DFT results

C12H8N4S2 [P21/c], (001) surface
functional: r²SCAN+rVV10
surface energy: 0.15 J/m²

Sr2N2S [P4_2/mmc, #131]
functional: r2SCAN
lead of the best altermagnetic order over the best other: -8.0 meV per magnetic atom

Re3SiAs6 [I4/mmm, #139]
functional: HSE06
calculated least direct gap: 0.69 eV
calculated band gap with spin-orbit coupling: 0.51 eV

TbFe4Si2 [Pnnm, #58]
functional: r2SCAN
remark: 4f moments left out
largest atomic moment: 2.60 μB
magnetisation: 1.08 T
size of the spin polarisation at Fermi level: 23 %
lead of parallel spins over the best other order: 7 meV per magnetic atom

silicon(II) sulfide [C2/c, #15]
functional: r²SCAN+rVV10
calculated band gap: 1.17 eV

Cu2Mn(PO4)2 [P-1, #2]
functional: r²SCAN+U
bulk modulus: 94 GPa

Li3MnNb3O7 [P3m1, #156]
functional: r²SCAN+U
bulk modulus: 157 GPa

BaMn3S4 [P2/c, #13]
functional: HSE06
calculated least direct gap: 2.99 eV
density: 3.42 g/cm³

HfRuTaO7 [P2/c, #13]
functional: r²SCAN+rVV10
volume: 11.6 Å³ per atom

(001)-oriented Ni4OsTa3Te4 surface [P2/m, #10], nonmagnetic calculation
functional: r²SCAN+rVV10
surface energy: 0.20 J/m²

Ga2ReN3 [P3]
functional: r2SCAN
net magnetic moment: 0.00 μB per atom

Mn12As3PTe6 [Cm]
functional: r²SCAN+rVV10
formation energy: -0.50 eV per atom